First-principles data

Ca3TeSe2 [P-3m1, trigonal] | r2SCAN+rVV10 and r2SCAN | wavenumber of the most intense infrared band 176 cm-1 | band strength A of the most intense IR absorption 1153 km/mol | total IR intensity 1742 km/mol | maximum polar-mode LO frequency ωLO 254 cm-1
barium strontium niobium oxide Ba3SrNb2O9 [P-3m1, trigonal], p-type transport | HSE06 + SOC | absolute Seebeck coefficient S(T = 900 K) at doping level N = 1e+18 cm⁻³ 863 uV/K | absolute Seebeck coefficient S(T = 900 K) at doping level N = 1e+19 cm⁻³ 665 uV/K | absolute Seebeck coefficient S(T = 900 K) at doping level N = 1e+20 cm⁻³ 466 uV/K | absolute Seebeck coefficient S(T = 900 K) at doping level N = 1e+21 cm⁻³ 268 uV/K
1T-tantalum carbosulfide | r2SCAN+rVV10 | average phonon frequency of the Ta atoms 140 cm-1 | average phonon frequency of the C atoms 598 cm-1 | average phonon frequency of the S atoms 305 cm-1
zirconium pyrophosphate [Pnnm, orthorhombic], conduction electrons | r2SCAN + SOC | (PF/τ)_max (300 K) 6.6 ×10¹⁰ W/(m K² s) | (PF/τ)_max (600 K) 19 ×10¹⁰ W/(m K² s) | (PF/τ)_max (900 K) 28 ×10¹⁰ W/(m K² s)